We ran r2SCAN+rVV10 on rhombohedral Sr2SbI [R-3m, #166] and found that its net magnetic moment μ is 0.00 μ_B/atom.
When Ca2SbI [R-3m] is calculated with r2SCAN+rVV10, the net magnetic moment μ is 0.00 μ_B/atom.
We ran r2SCAN+rVV10 on rhombohedral Sr2PBr [R-3m, #166] and found that its net magnetic moment μ is 0.00 μ_B/atom.
When CuGa2Te3I [Cm] is calculated with r2SCAN+rVV10, the net magnetic moment μ is 0.00 μ_B/atom.
We ran r2SCAN+rVV10 on Ca2BiI [R-3m] and found that its net magnetic moment μ is 0.00 μ_B/atom.
We ran r2SCAN+rVV10 on rhombohedral Ba2PBr [R-3m, #166] and found that its net magnetic moment μ is 0.00 μ_B/atom.
We ran r2SCAN+rVV10 on rhombohedral Ca2BiBr [R-3m, #166] and found that its net magnetic moment μ is 0.00 μ_B/atom.
We ran r2SCAN on tetragonal Zn2SnS4 [I-42m, #121] and found that its net magnetic moment μ is 0.00 μ_B/atom.
We ran r2SCAN on defect stannite ZnGa2Se4 [I-42m, #121] and found that its net magnetic moment μ is 0.00 μ_B/atom.